[PBEsol] Pd₄MgSb (C2/m): near-Fermi-level density of states (DOS, window half-width ≈ 0.4 eV) = 0.394 states/eV per atom
[r²SCAN+D3(BJ)] geikielite (MgTiO3) (R-3), Ag substituting for Mg, 1 in 8: total spin magnetic moment of the cell = 1 Bohr magnetons, largest atomic spin magnetic moment = 0.446 Bohr magnetons
[PET-MAD-S 1.6 (machine-learned potential)] Cd4ZnSeTe4 (Cm), (010) surface, 4.5 Å film: surface energy σ = 0.2 J m⁻²
[LAK] Lu2GeTe (I-42d) (remark: doubtful: it includes the strain energy of another functional's geometry): E_form = -0.6 eV atom⁻¹
[optPBE-vdW] GaAuZr (P6₃mc), (11-20) face, 8.7 Å thick layer: vacuum work function = 4.6 eV
[TM] Ag₈Ta (I4/mmm): near-Fermi-level density of states (DOS, window half-width ≈ 0.4 eV) = 0.633 states/eV per atom
[LDA] Sn₄In₂PdSr₂ (I4/mmm), In_Sn⁰, supercell of 36 atoms: near-Fermi-level density of states (DOS, window half-width ≈ 0.4 eV) = 0.483 states/eV per atom
[vdW-DF3-opt1] Pd₂Mo (Cmcm), (100) face, 8.2 Å thick layer: vacuum work function = 5.3 eV
[LDA] ordered Cd₀.₅Hg₀.₂₅Zn₀.₂₅Te (Pmm2), V_Cd⁰, vs. pure elements, 32 atoms/cell (remark: doubtful: it includes the strain energy of another functional's geometry): ΔEf = 2.5 eV
[PET-OMat-S (machine-learned potential)] TaTiGe (I4/mmm), (001) face, 21.2 Å thick layer: surface energy σ = 1.2 J m⁻²
[HSE06] IrYO₅ (C2/c), F_O (site 1 of 3), 1 out of 20: near-Fermi-level density of states (DOS, window half-width ≈ 0.4 eV) = 0.280 states/eV per atom
[mBEEF] InSiTe₃ (P-31m), Bi_In, 1 out of 6 (remark: doubtful: it includes the strain energy of another functional's geometry): substitution energy E_sub = 0.3 eV
[PBEsol] Zn3Al2Se6 (R3): calculated largest gap near EF = 1.774 eV, calculated E_LUMO − E_HOMO = 1.774 eV
[r2SCAN] SnNi2Se3 (P-3m1), (0001) surface, 10.1 Å film: near-Fermi-level density of states (DOS, window half-width ≈ 0.2 eV) = 0.640 states/eV per atom
[r²SCAN+rVV10] hcp cobalt (P6₃/mmc), Al_Co, 1 out of 36: near-Fermi-level density of states (DOS, window half-width ≈ 0.4 eV) = 0.834 states/eV per atom, spin polarization P close to the Fermi level = -65.53 %, largest atomic spin magnetic moment = 1.834 Bohr magnetons
[HSE06+D3(BJ)] Mg3Sn2ZnO6 (Pm), neutral Sn vacancy (site 1 of 2), 24-atom cell: calculated largest gap near EF = 1.427 eV, calculated E_LUMO − E_HOMO = 1.421 eV
[HSE03] Ga₂InMg₉ (P4/mmm), Ge_Ga, 25% Ge substitution: near-Fermi-level density of states (DOS, window half-width ≈ 0.4 eV) = 0.353 states/eV per atom
[r2SCAN] LaCa₆Te₈ (I4/mmm), V_Ca⁰, supercell of 30 atoms: average nearest-neighbor outward relaxation at the defect site = 0.023 Å, maximum atomic displacement in the host lattice = 0.051 Å
[HSE06] ordered In₀.₂Ga₀.₈P (R3m), (11-20) face, 7.8 Å thick layer: calculated bandgap energy = 1.9 eV
[PBEsol] NiPd₂Co₂ (I4mm): bulk modulus K = 219 GPa
[HSE06] WZrO₄ (I4₁/amd), Zr_W⁰, supercell of 24 atoms: near-Fermi-level density of states (DOS, window half-width ≈ 0.4 eV) = 0.232 states/eV per atom
[PBEsol] PdRh₃Sr₂Ge₄ (P-4m2), V_Rh⁰ (5-fold site), vs. pure elements, 30 atoms/cell: ΔEf = 1.4 eV
[r2SCAN] ordered Pb₂SnSe₀.₅Te₂.₅ (P3m1), In_Sn (next to 3 Se and 3 Te), 1 out of 6 (remark: doubtful: the moment doesn't fit the electron count, so bands are partly filled on this k-mesh): total spin magnetic moment of the cell = 0.778 Bohr magnetons, largest atomic spin magnetic moment = 0.165 Bohr magnetons
[PBEsol+DMFT] vanadyl molybdate (P4/n): largest screened d-shell local moment in the paramagnetic phase = 0.808 Bohr magnetons, maximum equal-time d-shell moment = 1.591 Bohr magnetons
[SevenNet-l3i5 (machine-learned potential)] VZrHfN₃ (Imm2): mean atomic volume = 11 Å³ per atom
[r2SCAN] SnNiCuAg (Ama2), Au_Cu, 1 out of 8: near-Fermi-level density of states (DOS, window half-width ≈ 0.4 eV) = 0.415 states/eV per atom
[HISS] GeO2 (Ima2), Sn substituting for Ge, 12.5% Sn: calculated largest gap near EF = 6.541 eV, calculated E_LUMO − E_HOMO = 6.541 eV; vs lab value: undoped GeO2 (amorphous): optical gap 5.63 eV
[HISS] InCu₂Ba (R-3m): near-Fermi-level density of states (DOS, window half-width ≈ 0.4 eV) = 0.414 states/eV per atom
[HSE06] NiRb₂Br₅ (I4mm), (100) face, 18.6 Å thick layer: calculated bandgap energy = 1.0 eV
[r²SCAN+SOC] PdAl (P213), W substituting for Pd, 1 in 16: near-Fermi-level density of states (DOS, window half-width ≈ 0.4 eV) = 0.321 states/eV per atom
[r²SCAN+rVV10] FeRh3Al2 (P4/mmm), Mn substituting for Fe, 1 in 4: near-Fermi-level density of states (DOS, window half-width ≈ 0.4 eV) = 0.322 states/eV per atom, spin polarization P close to the Fermi level = -32.40 %, total spin magnetic moment of the cell = 18.16 Bohr magnetons, largest atomic spin magnetic moment = 4.038 Bohr magnetons
[HISS] Nb₃Ta₂TiC₃ (R3): near-Fermi-level density of states (DOS, window half-width ≈ 0.4 eV) = 0.300 states/eV per atom